According to r2SCAN+rVV10, a bilayer of α-In2Se3 (fourfold side up) on α-In2Se3 (fourfold side down) in AbBcA BaCcB stacking (under a vertical pressure of 4 GPa, sites lettered from the bottom, anions in capitals) (remark: not checked against measurements; a layer's own planes slip at some shifts, so it may keep its form only by symmetry) has an interlayer spacing between the facing atomic planes of 2.608 Å, an electrostatic potential step (vacuum above minus below) of 46.9 mV, an interlayer shear mode of rigid layers of 21.3 cm-1, an interlayer breathing mode of rigid layers of 37.2 cm-1, a mean electrostatic potential at the upper layer's atoms minus the lower's of 45.8 mV and an electron transfer from the lower layer to the upper of -1.99 ×10¹² cm⁻².